DFT results

We ran DFT-HSE06 on Hf5TiS6 (P-62m) (+2% biaxial strain in the (0001) plane) (remark: without LO-TO splitting) and found that its ω_max(Γ) is 355 cm-1.
We ran rVV10 on SnTe (stannous telluride) (Pnma) (P = 1 GPa) (remark: without LO-TO splitting) and found that its ω_max(Γ) is 134 cm-1.